Computed values

Compound	Symmetry	Theory	Resistivity times mean free path along worst axis [×10⁻¹⁶ Ω m²]	Spin polarisation of current [%]
Hf3MoMn8	P1	r²SCAN	35.2	6